First-principles data

surface reaction Ru(CO)5(ads) + O(ads) → Ru(CO)4(ads) + CO2(ads) on Ru(0001)
functional: r2SCAN+rVV10//rev-vdW-DF2
remark: the same calculation in rev-vdW-DF2 missed its lab check; a ligand is bound by another atom than usual; the barrier may be far too high, as the path may not begin at the reactant's lowest pose; the path's real top is probably higher; only an estimate, as no saddle converged
activation barrier from the separately adsorbed reactants: 1.69 eV

reaction Ir(Me-amd)(CO)2* + O* → Ir(CH3NC(CH3)NCH2)(CO)2* + OH* on Ir(111) precovered with 7.4 O per nm², 1.61 nm² cell, Me-amd: N,N'-dimethylacetamidinate
functional: r2SCAN+rVV10//rev-vdW-DF2
remark: the same calculation in rev-vdW-DF2 missed its lab check on clean surfaces' barriers
activation barrier from the separately adsorbed reactants: 1.22 eV